Computed values

compound; space group; method; result
Ir8LaSr3; R3m, No. 160; r2SCAN; "absolute value of the spin moment μS at the Ir site (SOC included) 0.07 Bohr magnetons; total spin magnetic moment with spin-orbit coupling 0.56 μB per formula unit"
Y4Sb2AsSe; P2/m, No. 10; r2SCAN+rVV10; "volume-normalized absorption cross section of a small nanosphere in water (400–700 nm) 11 μm²/μm³; volume-normalized absorption cross section of a small nanosphere in water (700–1350 nm) 7.4 μm²/μm³"
Cu4MgCa; F-43m, No. 216; r2SCAN; incompressibility 86 GPa
Cr2Mn6Ca7SrO23; P1, No. 1; HSE06; calculated Eg^dir 1.67 eV
AlMnMg14; Amm2, No. 38; r2SCAN; DOS(EF) 0.40 per eV per atom
Ag4Mg3Ca2; Cmce, No. 64; r2SCAN; "imaginary part of the dielectric constant due to interband transitions at 0.5 eV 129; imaginary part of the dielectric constant due to interband transitions at 0.75 eV 66; imaginary part of the dielectric constant due to interband transitions at 1 eV 32; imaginary part of the dielectric constant due to interband transitions at 1.25 eV 19; imaginary part of the dielectric constant due to interband transitions at 1.5 eV 12; imaginary part of the dielectric constant due to interband transitions at 2 eV 6.4"
Pt3Sc2Si5; Cmc21, No. 36; r2SCAN; ΔHf -0.9 eV/atom
KYFeCl6; C2; r2SCAN+U+rVV10; "electron effective mass me* along the b direction 6.4 m_e; electron effective mass at 4° from the a axis 7.3 m_e; electron effective mass me* at 4° from the (001) normal 25 m_e"
Fe2Li2Si4O11; P-1, No. 2; r2SCAN+U; magnetization M 0.4 μB/atom
RuLuSr2O6; P21/c, No. 14; r2SCAN; "average partial charge on strontium by Bader partitioning 1.62 e; average partial charge on lutetium by Bader partitioning 2.16 e; average partial charge on ruthenium by Bader partitioning 2.15 e; average partial charge on oxygen by Bader partitioning -1.26 e"
ScMnRu; Imma; r2SCAN; "PDOS(EF) of scandium 3d orbitals per eV per atom of Sc 0.63; PDOS(EF) of manganese 3d orbitals per eV per atom of Mn 0.42; PDOS(EF) of ruthenium 4d orbitals per eV per atom of Ru 0.77"
AlZn2RhY4; R-3m, No. 166; r2SCAN; "wavelength of the reflectance dip 520 nm; reflectance at the local minimum of the reflection spectrum 45 %"